[r2SCAN+rVV10] GaAs(110), with one OH on each top Ga and one H on each top As, etch step *AsH + HF(g) → F (on 1 Ga) + *AsH-H (HF splitting its H-F bond), cell area 1.35 nm² (remark: the surface is metastable, as it has a lower form): As-H separation at the saddle point (bond formed in the reaction) = 2.04 Å, F-H separation at the saddle point (bond broken in the reaction) = 0.98 Å, lower limit of the imaginary vibrational frequency at the transition state = 85 cm^-1